Relaxed structures from a DFT study of interstitial O near the interface of amorphous HfO2 on amorphous Al2O3

They can include metastable forms and reference structures, such as a clean host or a free molecule. Learned potentials proposed many of the starting structures, and made any amorphous part.

A periodic cell (Al52Hf40O159, charge -2), relaxed in r2SCAN:
251
Lattice="11 0 0 0 11 0 0 0 23.3476" pbc="T T T"
O 0.758 4.529 0.163
Hf 0.045 6.563 0.264
Hf 1.215 9.504 0.316
O 2.446 0.179 0.509
Hf 4.692 2.349 0.467
O 9.676 3.101 0.526
O 3.759 5.447 0.51
O 7.074 7.265 0.676
Hf 8.166 1.867 0.81
Hf 4.516 9.985 0.921
Hf 8.034 8.956 1.099
O 1.742 7.605 1.165
O 10.002 8.204 1.159
O 4.418 7.822 1.299
O 8.578 0 1.497
O 7.492 4.982 1.556
O 1.003 1.939 1.675
Hf 5.368 5.857 1.838
O 6.291 9.84 1.81
O 4.389 1.204 2.033
O 5.075 3.796 1.982
O 10.204 5.632 2.022
Hf 0.084 3.767 2.158
O 0.875 9.863 2.329
O 7.037 1.78 2.612
O 3.435 9.936 2.602
Hf 2.365 0.737 2.745
Hf 2.873 8.003 3.044
O 1.652 4.419 3.052
Hf 10.643 8.375 3.133
O 8.426 9.049 3.174
Hf 8.43 5.253 3.296
O 3.891 6.293 3.306
Hf 7.37 10.916 3.377
O 9.539 3.464 3.51
O 6.6 6.455 3.48
Hf 5.286 2.642 3.675
O 1.146 7.21 3.691
O 3.471 1.852 4.145
O 9.389 6.955 4.153
O 7.096 3.976 4.339
O 1.253 0.871 4.417
O 8.954 0.578 4.483
O 4.507 4.239 4.634
Hf 2.609 5.166 4.616
Hf 7.438 7.925 4.723
O 6.347 9.747 4.716
O 3.175 8.565 4.918
O 10.729 9.187 4.949
O 6.455 1.556 5.148
Hf 8.381 2.525 5.059
Hf 10.762 0.127 5.465
O 1.907 3.514 5.565
Hf 5.686 5.556 5.691
O 7.714 6.065 5.794
O 5.724 7.588 5.832
O 4.185 0.271 6.038
O 1.268 6.043 6.012
Hf 10.476 7.153 6.03
Hf 4.612 9.288 5.995
Hf 2.641 1.632 6.105
O 10.008 5.033 6.079
O 10.274 2.096 6.183
O 8.578 8.574 6.209
O 3.772 5.92 6.438
O 1.414 0.018 6.792
O 8.062 3.153 6.924
O 4.351 2.817 7.036
Hf 0.609 4.101 6.992
Hf 5.631 1.226 7.229
O 0.852 8.23 7.241
O 9.882 10.632 7.376
Hf 8.402 5.088 7.49
O 7.701 0.809 7.562
O 6.243 5.005 7.557
Hf 2.451 6.983 7.618
Hf 7.899 9.811 7.56
O 5.861 10.078 7.631
O 1.584 2.407 7.809
O 9.626 6.857 7.824
O 3.66 8.684 7.79
Hf 9.412 1.772 8.093
O 1.582 5.25 8.332
Hf 0.631 9.956 8.331
O 10.048 3.795 8.411
O 3.853 0.732 8.587
Hf 4.891 4.011 8.724
O 6 2.338 8.979
O 10.987 0.796 9.347
O 8.347 9.123 9.287
O 4.183 5.899 9.43
Hf 4.284 9.856 9.389
O 8.367 5.483 9.537
Hf 2.243 1.647 9.575
O 3.164 3.509 9.671
O 2.127 10.309 9.709
O 2.031 7.279 9.758
Hf 9.445 7.329 9.799
O 5.803 8.408 9.946
O 10.947 8.717 9.86
O 8.877 2.154 10.003
Hf 2.189 5.278 10.272
O 5.881 10.921 10.276
O 0.802 3.796 10.518
Hf 9.587 4.029 10.524
Hf 5.678 1.807 10.938
O 5.556 3.906 10.869
O 10.555 6.019 10.946
Hf 4.739 7.076 10.976
O 3.616 8.834 11.149
Hf 7.186 9.578 11.109
O 3.768 1.46 11.17
Hf 10.223 0.835 11.309
Hf 1.509 8.838 11.26
O 1.343 1.446 11.508
O 8.495 7.94 11.49
O 8.254 0.248 11.752
O 8.202 4.266 12.015
O 3.219 6.047 11.969
O 6.363 6.366 12.001
O 10.238 2.713 12.108
O 0.044 10.107 12.054
Al 0.957 3.143 12.178
Al 6.501 4.571 12.162
Al 2.808 1.198 12.681
Al 10.887 6.156 12.691
O 1.117 7.429 12.746
O 6.504 2.105 12.772
Al 7.909 6.975 12.801
O 6.297 9.291 12.779
O 0.876 4.751 13.021
O 2.135 10.566 13.246
Al 8.146 1.241 13.341
O 2.256 2.803 13.386
O 9.303 5.951 13.443
O 4.333 0.62 13.535
O 9.9 0.73 13.624
Al 2.698 6.655 13.615
Al 0.366 10.641 13.892
O 6.644 4.686 13.961
Al 8.442 4.413 14.074
O 3.274 8.314 14.089
O 7.806 7.905 14.215
Al 3.598 10.101 14.242
Al 5.693 1.431 14.272
O 8.632 2.695 14.314
O 4.354 6.084 14.389
O 7.098 0.303 14.46
Al 6.872 9.489 14.514
Al 1.547 4.091 14.676
Al 10.24 2.072 14.943
O 0.834 1.153 15.017
O 1.949 5.843 15.075
O 10.815 9.535 15.109
Al 4.54 7.719 15.196
O 5.139 9.483 15.246
O 10.802 3.834 15.273
Al 5.696 5.384 15.26
O 5.301 2.408 15.616
O 8.39 5.091 15.834
O 6.153 7.101 15.784
O 3.211 10.928 15.788
Al 2.235 1.383 16.046
O 2.372 3.215 16.007
Al 8.104 7.484 15.958
O 7.945 9.32 16.057
O 9.882 7.091 16.199
O 9.563 1.26 16.374
Al 10.19 5.229 16.42
Al 10.943 8.481 16.468
Al 9.079 10.519 16.599
Al 2.265 6.311 16.841
O 3.892 7.352 16.823
O 5.826 4.91 16.998
Al 4.372 10.277 17.043
O 1.446 7.926 17.192
Al 5.578 2.287 17.319
O 0.698 5.487 17.331
Al 7.643 4.881 17.518
O 7.254 2.954 17.64
Al 5.646 7.435 17.599
O 10.297 9.746 17.63
Al 8.591 1.836 17.705
O 7.556 6.946 17.652
O 5.389 0.584 17.772
O 2.512 1.556 17.764
Al 2.525 3.389 17.791
O 8.023 0.19 17.902
O 5.541 9.168 17.886
O 9.551 4.484 18.02
O 3.129 5.143 17.972
O 2.959 10.068 18.191
O 4.386 3.126 18.478
Al 4.836 4.94 18.506
Al 2.115 8.644 18.643
Al 6.67 10.354 18.653
O 1.129 3.514 18.947
Al 0.169 5.036 19.016
O 5.319 6.568 19.125
Al 2.684 0.504 19.247
Al 10.681 10.367 19.242
O 9.302 2.124 19.271
O 7.629 5.176 19.344
Al 8.003 7.063 19.404
O 0.849 0.623 19.531
O 7.517 8.949 19.509
Al 8.818 3.888 19.702
O 9.694 7.056 19.67
O 0.718 9.028 19.691
O 1.102 6.276 19.943
O 3.044 7.925 19.938
O 6.7 0.407 20.237
Al 0.947 2.279 20.192
O 2.707 1.967 20.332
O 5.3 4.443 20.3
Al 3.931 3.196 20.4
O 9.47 10.764 20.436
Al 0.056 7.617 20.501
O 3.799 10.643 20.534
Al 8.286 1.258 20.552
O 10.287 4.302 20.606
Al 2.686 6.306 20.747
O 7.811 3.004 20.89
Al 5.747 6.117 20.931
O 2.932 4.526 21.112
O 7.219 7.105 21.104
Al 3.973 8.886 21.13
Al 7.194 8.855 21.221
Al 5.258 0.35 21.312
O 5.028 2.27 21.459
Al 6.36 3.51 21.636
O 4.318 6.961 21.691
O 5.601 9.405 21.704
O 0.466 2.421 21.919
O 0.124 8.163 22.218
Al 9.561 10.638 22.175
O 8.523 1.038 22.344
Al 10.391 3.89 22.373
O 6.404 5.124 22.383
O 1.929 6.36 22.409
O 8.367 9.353 22.471
O 9.441 5.588 22.746
O 3.099 8.963 22.765
Al 2.496 4.577 22.885
O 0.096 10.984 22.92
O 5.183 0.462 23.086
O 2.818 2.822 23.243
Al 1.355 1.559 23.275
O 6.621 2.762 23.309
Al 7.761 5.784 23.3
Al 3.312 7.15 23.337

A periodic cell (Al52Hf40O159, charge -2), relaxed in r2SCAN:
251
Lattice="11 0 0 0 11 0 0 0 23.3476" pbc="T T T"
O 0.76 4.532 0.167
Hf 0.047 6.566 0.266
Hf 1.215 9.508 0.313
O 2.44 0.183 0.507
Hf 4.691 2.334 0.454
O 9.671 3.098 0.526
O 3.766 5.454 0.513
O 7.069 7.263 0.668
Hf 8.157 1.867 0.801
Hf 4.511 9.997 0.935
Hf 8.033 8.952 1.094
O 1.74 7.616 1.169
O 9.997 8.199 1.161
O 4.418 7.828 1.31
O 8.575 0 1.485
O 7.485 4.985 1.558
O 1.001 1.944 1.677
Hf 5.367 5.853 1.843
O 6.292 9.839 1.809
O 4.392 1.183 2.02
O 5.068 3.787 1.977
O 10.2 5.632 2.025
Hf 0.083 3.771 2.163
O 0.86 9.875 2.324
O 7.036 1.778 2.608
O 3.421 9.936 2.611
Hf 2.358 0.738 2.748
Hf 2.875 7.999 3.048
O 1.647 4.423 3.064
Hf 10.641 8.381 3.134
O 8.429 9.053 3.173
Hf 8.431 5.26 3.299
O 3.891 6.289 3.312
Hf 7.373 10.915 3.375
O 9.541 3.471 3.519
O 6.601 6.459 3.484
Hf 5.287 2.643 3.671
O 1.143 7.216 3.698
O 3.473 1.85 4.139
O 9.395 6.963 4.159
O 7.095 3.976 4.337
O 1.255 0.868 4.426
O 8.957 0.577 4.484
O 4.512 4.239 4.633
Hf 2.615 5.163 4.625
Hf 7.446 7.931 4.728
O 6.342 9.748 4.707
O 3.185 8.556 4.923
O 10.737 9.184 4.961
O 6.455 1.558 5.15
Hf 8.384 2.525 5.061
Hf 10.764 0.125 5.476
O 1.908 3.513 5.572
Hf 5.699 5.558 5.685
O 7.726 6.064 5.785
O 5.732 7.588 5.839
O 4.181 0.271 6.044
O 1.293 6.049 6.031
Hf 10.504 7.164 6.038
Hf 4.618 9.288 5.998
Hf 2.639 1.63 6.11
O 10.029 5.051 6.091
O 10.279 2.095 6.186
O 8.573 8.589 6.215
O 3.789 5.901 6.463
O 1.414 0.019 6.804
O 8.075 3.165 6.921
O 4.342 2.818 7.021
Hf 0.619 4.107 7.005
Hf 5.636 1.23 7.221
O 0.876 8.227 7.267
O 9.889 10.636 7.39
Hf 8.415 5.1 7.49
O 7.708 0.819 7.557
O 6.258 5.01 7.553
Hf 7.904 9.819 7.576
O 5.865 10.089 7.63
Hf 2.48 6.976 7.651
O 1.589 2.409 7.821
O 9.631 6.881 7.827
O 3.673 8.69 7.803
Hf 9.419 1.776 8.096
O 10.053 3.798 8.412
O 1.58 5.254 8.357
Hf 0.637 9.954 8.35
O 3.855 0.753 8.604
Hf 4.875 4.025 8.688
O 5.999 2.362 8.952
O 8.36 9.141 9.304
O 10.993 0.801 9.365
O 4.164 5.907 9.404
Hf 4.288 9.877 9.395
O 8.382 5.496 9.534
Hf 2.229 1.65 9.598
O 3.179 3.499 9.696
O 2.131 10.32 9.722
O 2.062 7.278 9.807
Hf 9.452 7.344 9.808
O 10.964 8.72 9.887
O 8.886 2.155 10.008
O 5.804 8.422 9.954
Hf 2.184 5.267 10.295
O 5.896 10.941 10.262
O 0.814 3.761 10.512
Hf 9.592 4.036 10.522
O 5.559 3.93 10.841
Hf 5.648 1.829 10.906
O 10.573 6.015 10.943
Hf 4.711 7.091 10.958
Hf 7.171 9.588 11.135
O 3.76 1.418 11.211
O 3.627 8.856 11.159
Hf 10.202 0.846 11.323
Hf 1.522 8.864 11.305
O 1.33 1.424 11.546
O 8.48 7.944 11.49
O 8.24 0.257 11.76
O 8.199 4.278 11.982
O 3.253 6.005 11.989
O 6.34 6.404 12.01
O 10.239 2.724 12.125
Al 6.507 4.614 12.117
O 0.013 10.106 12.082
Al 0.961 3.139 12.183
Al 2.781 1.172 12.718
O 6.464 2.079 12.744
Al 10.883 6.162 12.694
Al 7.895 7 12.819
O 1.128 7.428 12.764
O 6.276 9.371 12.811
O 0.89 4.762 13.004
O 2.142 10.461 13.221
Al 8.105 1.232 13.349
O 2.272 2.822 13.376
O 9.288 5.957 13.431
O 9.854 0.722 13.628
Al 2.706 6.581 13.622
O 4.26 0.67 13.665
O 6.628 4.638 13.91
Al 0.328 10.632 13.89
O 3.405 8.189 14.047
Al 8.419 4.423 14.071
O 7.82 7.969 14.2
Al 5.661 1.5 14.26
O 8.608 2.7 14.292
Al 3.6 10.029 14.266
O 7.032 0.367 14.518
O 4.334 5.85 14.521
Al 6.823 9.512 14.572
Al 1.543 4.082 14.675
O 0.838 1.163 14.927
Al 10.225 2.088 14.901
O 1.905 5.842 15.082
Al 5.447 4.673 15.22
Al 4.606 7.545 15.215
O 10.709 9.626 15.19
O 10.811 3.826 15.257
O 5.091 9.501 15.285
O 5.328 2.783 15.48
O 8.409 5.056 15.816
O 3.095 10.85 15.79
O 6.199 7.254 15.852
Al 2.182 1.341 16.044
O 2.388 3.187 15.991
Al 8.05 7.511 15.95
O 7.94 9.36 16.074
O 9.857 7.098 16.172
O 9.617 1.281 16.359
Al 10.181 5.235 16.408
Al 10.912 8.473 16.494
Al 9.164 10.517 16.533
Al 2.256 6.321 16.843
O 3.876 7.351 16.839
O 5.816 4.901 16.988
Al 4.374 10.262 16.989
O 1.437 7.944 17.183
Al 5.588 2.374 17.268
O 0.682 5.508 17.329
O 5.399 0.654 17.483
Al 7.642 4.927 17.492
O 7.271 2.955 17.574
Al 5.654 7.472 17.59
Al 8.611 1.839 17.673
O 7.601 6.914 17.664
O 10.295 9.73 17.662
O 2.46 1.549 17.756
Al 2.496 3.38 17.787
O 8.074 0.193 17.868
O 5.535 9.211 17.942
O 9.545 4.497 18.018
O 3.116 5.129 17.954
O 2.982 10.08 18.2
O 4.382 3.121 18.447
Al 4.824 4.958 18.491
Al 2.126 8.656 18.633
Al 6.761 10.318 18.612
O 1.102 3.53 18.937
Al 0.142 5.069 19.017
O 5.324 6.577 19.109
Al 2.661 0.507 19.249
O 9.297 2.128 19.252
O 7.616 5.161 19.345
Al 10.675 10.364 19.257
Al 8.043 7.034 19.401
O 7.596 8.934 19.491
O 0.834 0.627 19.55
Al 8.813 3.883 19.687
O 9.74 6.983 19.661
O 0.725 9.027 19.696
O 1.127 6.269 19.948
O 3.047 7.929 19.935
O 6.681 0.416 20.155
Al 0.927 2.297 20.186
O 2.694 1.99 20.305
O 5.286 4.446 20.28
Al 3.927 3.202 20.392
O 9.459 10.772 20.441
Al 8.274 1.258 20.523
Al 0.08 7.607 20.5
O 3.774 10.662 20.545
O 10.277 4.29 20.61
Al 2.703 6.311 20.753
O 7.795 2.993 20.866
Al 5.76 6.118 20.907
O 2.937 4.528 21.121
O 7.237 7.102 21.087
Al 3.976 8.898 21.115
Al 7.217 8.848 21.194
Al 5.263 0.342 21.282
O 5.026 2.266 21.444
Al 6.355 3.51 21.62
O 5.621 9.414 21.633
O 4.331 6.963 21.685
O 0.466 2.425 21.923
O 0.127 8.159 22.218
Al 9.546 10.651 22.18
O 8.486 1.037 22.329
Al 10.389 3.892 22.375
O 6.414 5.124 22.36
O 1.94 6.366 22.416
O 8.367 9.349 22.466
O 9.443 5.589 22.751
O 3.116 8.969 22.766
Al 2.501 4.582 22.89
O 0.084 10.986 22.924
O 5.187 0.447 23.066
O 2.819 2.825 23.246
Al 1.352 1.565 23.276
O 6.613 2.769 23.301
Al 7.759 5.78 23.297
Al 3.326 7.159 23.335

A periodic cell (Al52Hf40O159), relaxed in r2SCAN:
251
Lattice="11 0 0 0 11 0 0 0 23.3476" pbc="T T T"
O 6.649 2.704 0.012
Al 7.86 5.785 0.02
O 0.785 4.521 0.131
Hf 0.109 6.565 0.182
Hf 1.22 9.507 0.378
Hf 4.7 2.303 0.474
O 9.72 3.083 0.512
O 3.763 5.454 0.521
O 2.441 0.175 0.571
O 7.208 7.298 0.682
Hf 8.221 1.857 0.855
Hf 4.566 9.97 0.954
O 1.781 7.58 1.136
O 10.164 8.298 1.129
Hf 8.154 8.981 1.128
O 4.463 7.822 1.286
O 8.659 0.012 1.519
O 7.568 4.988 1.616
O 1.003 1.938 1.703
Hf 5.407 5.815 1.81
O 6.369 9.853 1.784
O 4.448 1.18 2.047
O 5.106 3.775 1.965
O 10.275 5.727 2.029
Hf 0.106 3.805 2.136
O 0.986 9.789 2.398
O 3.523 9.94 2.644
O 7.117 1.784 2.667
Hf 2.38 0.713 2.771
O 1.697 4.381 3.026
Hf 2.961 7.999 3.039
Hf 10.745 8.192 3.131
O 8.475 9.023 3.184
O 3.962 6.283 3.304
Hf 8.448 5.26 3.379
Hf 7.396 10.894 3.386
O 9.571 3.488 3.519
O 6.611 6.461 3.491
Hf 5.296 2.64 3.678
O 1.294 7.084 3.688
O 3.483 1.831 4.151
O 9.449 6.947 4.203
O 1.265 0.84 4.444
O 7.098 3.967 4.352
O 8.973 0.528 4.505
O 4.501 4.231 4.608
Hf 2.592 5.2 4.581
Hf 7.467 7.934 4.73
O 6.363 9.748 4.73
O 3.229 8.536 4.928
O 10.829 9.095 4.938
Hf 8.407 2.491 5.034
O 6.449 1.551 5.157
Hf 10.78 0.05 5.466
O 1.902 3.537 5.562
Hf 5.705 5.564 5.613
O 7.747 6.048 5.737
O 5.768 7.594 5.875
Hf 4.632 9.282 6.023
O 4.162 0.26 6.083
Hf 2.614 1.638 6.094
O 10.038 5.084 6.121
O 1.306 6.062 6.053
Hf 10.503 7.189 6.115
O 10.286 2.063 6.159
O 8.601 8.609 6.208
O 3.801 5.887 6.441
O 1.41 0.009 6.831
O 8.098 3.16 6.889
O 4.32 2.809 6.987
Hf 0.626 4.138 6.999
Hf 5.644 1.238 7.174
O 0.899 8.204 7.333
O 9.898 10.606 7.393
O 7.725 0.813 7.498
O 6.258 4.998 7.492
Hf 8.402 5.095 7.474
Hf 7.911 9.829 7.57
Hf 2.544 6.947 7.653
O 5.87 10.12 7.684
O 1.574 2.43 7.825
O 3.678 8.7 7.832
O 9.555 6.922 7.866
Hf 9.427 1.789 8.056
O 10.05 3.805 8.405
O 1.473 5.34 8.403
Hf 0.633 9.934 8.366
Hf 4.857 4.033 8.597
O 3.84 0.796 8.665
O 5.985 2.362 8.909
O 4.087 5.904 9.263
O 10.974 0.813 9.359
O 8.374 9.254 9.366
Hf 4.253 9.935 9.414
O 8.341 5.47 9.526
Hf 2.183 1.663 9.605
O 3.161 3.515 9.67
O 2.103 10.341 9.751
O 2.223 7.312 9.943
Hf 9.402 7.329 9.866
O 10.97 8.673 9.918
O 8.835 2.171 9.965
O 5.764 8.456 9.996
Hf 2.158 5.224 10.286
O 5.818 10.95 10.416
O 0.758 3.777 10.54
Hf 9.545 4.043 10.494
O 5.576 3.997 10.763
Hf 4.5 7.14 10.839
Hf 5.564 1.905 10.858
O 10.502 6.038 10.989
Hf 7.212 9.608 11.051
O 3.685 1.502 11.246
O 3.62 8.961 11.239
Hf 10.15 0.836 11.272
Hf 1.499 8.89 11.351
O 8.331 7.867 11.48
O 1.245 1.44 11.58
O 8.203 0.281 11.755
O 8.197 4.419 12.016
Al 6.465 4.755 12.038
O 3.198 5.931 12.003
O 6.097 6.499 12.009
O 10.119 2.687 12.091
O 10.938 10.108 12.091
Al 0.825 3.164 12.207
Al 2.704 1.208 12.718
O 6.419 2.09 12.686
Al 10.716 6.263 12.749
O 1.095 7.434 12.811
Al 7.439 7.328 12.961
O 6.791 9.098 12.984
O 0.576 4.747 13.088
O 2.094 10.447 13.189
Al 8.078 1.337 13.308
O 2.2 2.905 13.345
O 9.035 6.33 13.52
Al 2.73 6.605 13.609
O 4.191 0.663 13.679
O 9.779 0.723 13.674
O 6.539 4.609 13.837
Al 0.297 10.664 13.847
Al 8.334 4.538 13.915
O 3.499 8.195 14.015
Al 5.578 1.576 14.196
O 8.598 2.81 14.272
Al 3.533 10.012 14.252
O 6.976 0.496 14.515
O 4.321 5.891 14.518
Al 6.796 9.734 14.643
Al 1.478 4.048 14.653
O 6.722 7.295 14.727
O 0.832 1.184 14.872
Al 10.178 2.1 14.901
O 1.871 5.82 15.015
Al 4.868 7.551 15.047
Al 5.366 4.654 15.144
O 10.789 9.636 15.193
O 10.804 3.78 15.346
O 5.152 9.506 15.29
O 5.166 2.854 15.371
O 8.199 9.19 15.571
O 8.424 5.184 15.725
O 2.998 10.739 15.78
Al 8.184 7.324 15.858
Al 2.17 1.298 16.018
O 2.354 3.158 15.983
O 9.96 7.085 16.15
O 9.609 1.192 16.315
Al 9.297 10.401 16.326
Al 10.193 5.181 16.38
Al 0.019 8.466 16.485
Al 2.103 6.281 16.709
O 4.336 7.395 16.731
O 5.893 4.923 16.875
Al 4.336 10.281 16.982
Al 5.466 2.421 17.127
O 1.594 7.934 17.122
O 5.22 0.757 17.23
O 7.228 2.788 17.237
Al 7.676 4.555 17.212
O 0.628 5.519 17.332
Al 8.457 1.597 17.548
O 7.396 7.222 17.462
O 3.069 5.068 17.615
O 10.329 9.706 17.619
O 7.989 10.921 17.617
O 2.531 1.506 17.729
Al 2.538 3.291 17.776
Al 5.648 7.66 17.839
O 9.509 4.373 17.903
O 5.547 9.381 18.058
O 2.966 10.042 18.208
O 4.531 3.243 18.481
Al 5.456 4.979 18.706
Al 2.116 8.632 18.686
O 3.7 5.632 18.795
Al 6.912 10.213 18.774
O 1.164 3.526 18.919
O 7.431 4.941 18.962
Al 0.103 5.015 19.001
O 9.039 2.052 19.117
Al 10.708 10.374 19.229
Al 2.734 0.482 19.252
O 5.801 6.738 19.332
Al 7.866 6.981 19.3
O 9.619 6.78 19.495
O 0.897 0.617 19.56
Al 8.772 3.812 19.572
O 7.661 8.84 19.611
O 0.637 8.937 19.63
O 1.087 6.235 19.887
O 3.073 7.938 19.958
O 6.72 0.437 20.118
O 2.815 2.008 20.227
Al 1.06 2.299 20.203
Al 4.038 3.248 20.379
Al 10.935 7.501 20.401
O 9.475 10.816 20.391
O 10.245 4.199 20.506
O 5.442 4.513 20.48
O 3.823 10.647 20.542
Al 8.264 1.3 20.571
Al 2.72 6.227 20.615
O 7.856 3.08 20.93
O 2.982 4.482 21.14
Al 5.808 6.159 21.205
O 7.41 6.948 21.222
Al 4.003 8.888 21.156
Al 5.3 0.34 21.278
Al 7.289 8.706 21.326
O 5.109 2.27 21.433
O 5.691 9.376 21.61
O 4.364 7.006 21.733
Al 6.417 3.519 21.763
O 0.519 2.419 21.901
O 0.019 8.043 22.103
Al 9.59 10.661 22.138
O 8.519 1.038 22.337
Al 10.397 3.87 22.336
O 1.974 6.352 22.341
O 8.441 9.361 22.48
O 6.386 5.122 22.62
O 9.491 5.517 22.719
O 3.118 8.986 22.78
Al 2.528 4.571 22.885
O 0.124 10.964 22.897
O 5.166 0.422 23.047
Al 1.371 1.566 23.31
O 2.838 2.8 23.256
Al 3.314 7.153 23.326
